Calculated properties

We ran a collision-limit estimate on ωB97M-V//PBE0-D3(BJ) on the gas-phase reaction InH2(NMe2) → InH(NMe2) + H (remark: not checked against measurements) and found that its upper-bound log10 k(p→∞) at 200 °C, with k in s⁻¹ is -16.8, its upper-bound log10 k(p→∞) at 300 °C, with k in s⁻¹ is -10.9 and its upper-bound log10 k(p→∞) at 400 °C, with k in s⁻¹ is -6.8. When gaseous PHMe2 (name: dimethylphosphine) is calculated with ωB97M-V//ωB97X-D3(BJ), the P 3p character of the orbital vacated on vertical ionization is 68 %, the P 3s character of the orbital vacated on vertical ionization is 14 %, the H 1s character of the orbital vacated on vertical ionization is 10 %, the C 2p character of the orbital vacated on vertical ionization is 7 % and the r_rms of the orbital vacated on vertical ionisation is 1.6 Å. When an In atom (bonded to 7 O; 3.99 Å from the defect) at interstitial H (charge +1; as a hydroxyl; nearest metals Zn at 2.2 Å, In at 2.6 Å, In at 2.7 Å, In at 2.8 Å and In at 2.9 Å) in amorphous 10:1:1 indium-gallium-zinc oxide is calculated with LAK on r2SCAN geometries (remark: such values missed their lab check, which had only other elements; a learned potential made the glass), the quadrupole coupling constant C_Q of ¹¹⁵In is -116 MHz. We ran scalar-relativistic PBE0 on a single gas-phase pair of neutral Ar and Nb atoms (lowest electronic state found, head-on collision, vs. center-of-mass energy) (remark: not checked against measurements) and found that its minimum internuclear distance at a collision energy of 1 eV is 2.166 Å, its minimum internuclear distance at a collision energy of 3 eV is 1.939 Å, its minimum internuclear distance at a collision energy of 10 eV is 1.658 Å, its minimum internuclear distance at a collision energy of 30 eV is 1.370 Å, its minimum internuclear distance at a collision energy of 100 eV is 1.060 Å and its minimum internuclear distance at a collision energy of 300 eV is 0.807 Å. When cleavage on the (110) plane of TiO2 (space group P42/mnm) (rutile-type structure, cut between atomic planes 0.71 Å apart, with O outermost on both sides) is calculated with r2SCAN+rVV10 on r2SCAN geometries (remark: not checked against measurements; may depend on the slab's thickness), the relaxed work of separation W_sep in the 1×1 surface cell (both surfaces combined) is 2.02 J/m². We ran r2SCAN+rVV10 with HSE06 band edges on antimony at the selenium position in cristobalite-like GeSe2 (space group #122) (remark: this method missed its lab check) and found that its (+/0) donor level above the valence band is 0.76 eV, its (+/0) donor level below the conduction band is 1.61 eV, its (0/-) acceptor level above the valence band is 1.59 eV and its (0/-) acceptor level below the conduction band is 0.78 eV. We ran r2SCAN+rVV10 on rescaled rev-vdW-DF2 geometries on Pt(111) with one Pt atom 4.6 Å below the surface replaced by In (remark: the same calculation in rev-vdW-DF2 missed its lab check on pure metals) and found that its substitutional incorporation energy (In source: gaseous InH3 minus 3/2 H2, Pt sink: crystalline Pt) is -3.72 eV. When the aqueous reaction HF + Si(OH)(OSiH3)3 → SiH3(OH) + SiF(OH)(OSiH3)2 (undissociated molecules at 1 mol/L in pure water, no explicit solvent) is calculated with DLPNO-CCSD(T)/CBS//B3LYP-D4 plus ωB97M-V/SMD solvation (remark: checked against only a few measurements; the continuum hydrates HF too weakly), the ΔG of reaction (25 °C) is -26.2 kJ/mol. When a single gas-phase pair of neutral Os and Pt atoms (lowest potential curve found, separated-atom asymptote set to zero) is calculated with scalar-relativistic Hartree-Fock (remark: not checked against measurements; lacks spin-orbit coupling, which matters here), the interaction energy at a separation of 1.8 Å is 7.105 eV, the interaction energy at a separation of 2 Å is 1.812 eV and the interaction energy at a separation of 2.2 Å is -0.016 eV. When the gas-phase dissociative ionization e⁻ + In(C5Me5)Me2 → InMe2⁺ + C5Me5 + 2 e⁻ is calculated with ωB97M-V//ωB97X-D3(BJ) (remark: not checked against measurements), the thermodynamic energy threshold E_thr at 0 K is 8.12 eV. We ran DFT-PBEsol on chemical (antisite) disorder in RuSi (space group #221) (long-range atomic order 0.91, ordered limit 1, random limit 0) and found that its density is 8.55 g/cm³ and its (V − V_perfect)/V_perfect at equal number of lattice sites (uncertainty ≥ 0.5 pp) is 1.3 %. When Si–N bond cleavage by F⁻ in the silicon nitride cluster model Si(NH2)3-NHSi(NH2)3 in aqueous solution (3 additional explicit water molecules, 1 M etchant, associative mechanism) is calculated with PBE0-D3(BJ)/SMD//B3LYP-D4 (remark: this method missed its lab check), the G_rel of the product complex (25 °C, reference: infinitely separated reactants) is 40.8 kJ/mol. When the gas-phase reaction Ti(NMe2)3(acac) → Ti(NMe2)3 + acac (acac: acetylacetonato) is calculated with r2SCAN-D4//PBE0-D3(BJ) (remark: not checked against measurements), the bond-breaking enthalpy at 298 K is 437.9 kJ/mol. We ran transition-state theory on optB88-vdW//r2SCAN+rVV10 (no better than guessing on published processes) on the initial uptake of tricarbonyl(1,3-cyclohexadiene)ruthenium after the inhibitor bis(dimethylamino)dimethylsilane (100 Pa; a full layer wherever it stays) on clean TiN(100) vs. a-SiO2 with 4.1 OH/nm² (precursor supplied at 10 Pa) (remark: r2SCAN+rVV10 missed its lab check on sticking probabilities; first steps on ideal surfaces, not a film's selectivity; one patch of a glass that a learned potential made; the slab has a lower form; this approach missed its lab check on selectivity; uptake on SiO2 may be too high; uptake on TiN(100) is rough) and found that its orders of magnitude in uptake-rate ratio, TiN(100) over SiO2, at 150 °C is -5.7 and its orders of magnitude in uptake-rate ratio, TiN(100) over SiO2, at 250 °C is -5.1. We ran RPBE//rev-vdW-DF2 on splitting of chemisorbed Si3H8 into adsorbed SiH3SiH2SiH2 and a hydrogen adatom on Si-terminated C54-type TiSi2(111) (remark: not checked against measurements) and found that its reaction energy with each species adsorbed separately is -0.32 eV. When a slab of Pca2_1 Hf0.5Zr0.5O2(111) in contact on both sides with the (111) surface of short-circuited platinum electrodes (6 cation planes thick, ordered alloy, fcc Pt strained to fit the film, abrupt single-domain model, polarization counted from cubic fluorite, polarized from bottom to top, with one O vacancy just above cation plane 1 from the bottom (by its place in the cubic fluorite), on a site that is fourfold in the bulk, one per 45 Å², neutral cell, planes counted from the interface that the polarization points away from) is calculated with r2SCAN+rVV10 (remark: not checked against measurements; an electrode reconstructed), the N(E_F) in cation plane 1 is 0.039 per eV per cation, the N(E_F) in cation plane 2 is 0.0021 per eV per cation, the N(E_F) in cation plane 3 is 0.00012 per eV per cation, the N(E_F) in cation plane 4 is 0.00015 per eV per cation, the N(E_F) in cation plane 5 is 0.0027 per eV per cation and the N(E_F) in cation plane 6 is 0.045 per eV per cation. We ran r2SCAN+rVV10//rev-vdW-DF2 on the reaction CHCHCHCC* → CHCHCH* + C2* on Ni/Si-terminated NiSi(111) (remark: the same calculation in rev-vdW-DF2 missed its lab check) and found that its activation energy from the adsorbed reactant is 1.47 eV. When Cl substituting for Al at the coincidence interface of Al-terminated θ-CuAl2(001) with Ti(0001) (solute coverage 1 atom per 1.08 nm², 3:15 coincidence cell, 15° rotation, Ti strained 0.1% and -3.6%) is calculated with DFT-r2SCAN (remark: not checked against measurements; an idealized interface, with no sites tried inside the Ti; the partner has distorted; the host has moments that may be an artifact; the interface was relaxed in a higher electronic state; the conductor would break within itself first), the free-surface segregation energy from a substitutional site in bulk CuAl2 (negative if bound), solute on the CuAl2 fracture surface is -3.29 eV. When an H atom (of a hydroxyl; nearest O at 0.999 and 1.58 Å; its O has Zn at 1.98 Å (which has 5 O), In at 2.24 Å (5 O)) at interstitial H (charge -1; as a hydroxyl; nearest metals Zn at 2.4 Å, Zn at 2.4 Å, Zn at 2.5 Å, In at 2.7 Å and In at 3.0 Å) in a-InZnO (In:Zn = 1:1) is calculated with DFT-r2SCAN (remark: such values missed their lab check, which had only other elements; a learned potential made the glass; it may ionize in a larger cell; metals trap two of the electrons, and in HSE06 such forms are almost never as stable as charge +1), the nuclear quadrupole coupling constant C_Q of ²H is 0.191 MHz and the asymmetry parameter of the nuclear quadrupole interaction is 0.09. When a Zn atom (bonded to 5 O; 3.94 Å from the defect) at interstitial H (charge -1; as a hydroxyl; nearest metals Ga at 2.3 Å, Zn at 2.4 Å, Zn at 2.5 Å, Ga at 2.6 Å and In at 2.8 Å) in amorphous 1:1:2 indium-gallium-zinc oxide is calculated with HSE06 on r2SCAN geometries (remark: such values missed their lab check; a learned potential made the glass; metals trap two of the electrons, and in HSE06 such forms are almost never as stable as charge +1; includes a lasting rearrangement of the glass), the ⁶⁷Zn C_Q is 17.9 MHz. We ran PW6B95-D3(BJ)//ωB97X-D3(BJ) on the gas-phase oxidative addition Rh(EtCp)(CO) + SiH4 → RhH(EtCp)(SiH3)(CO) (remark: the same calculation in ωB97M-V missed its lab check on transition metals' reaction enthalpies) and found that its heat of reaction ΔH at 298 K is -194.5 kJ/mol. When interstitial P in monoclinic HfO2 (space group P21/c) (in the lowest form on its migration path) is calculated with DD-r2SCAN (remark: not checked against measurements), the Ω_rel for q = -1 with E_F at the valence-band maximum is 8.7 Å^3 and the relaxation volume ΔV_rel of the -1 charge state, Fermi energy at the conduction band edge is 7.5 Å^3. When polar orthorhombic (Pca21) ZrO2 with Be on 3.12% of the cation sites and compensating vacancies on 1.56% of the O sites ((111) film at -2% biaxial strain, one quasi-random Zr31BeO63 cell) is calculated with DFT-r2SCAN (remark: not checked against measurements), the mean static dielectric constant at fixed strain is 24.3, the κ along the surface normal of the film (static, fixed strain) is 26.4, the average high-frequency dielectric constant ε_∞ is 4.96, the ε_11^S (static, a = long axis) is 20.6, the static dielectric tensor component ε_22 at constant strain is 25.5 and the low-frequency dielectric constant along [001], the polar axis, at constant strain is 26.8. When a Zn atom (bonded to 4 O at 1.96 to 2.08 Å) in amorphous 3:1:2 indium-gallium-zinc oxide (non-defective cell, melt-quench realization 3) is calculated with HSE06 on r2SCAN geometries (remark: such values missed their lab check; a learned potential made the glass), the ⁶⁷Zn C_Q is 16.9 MHz.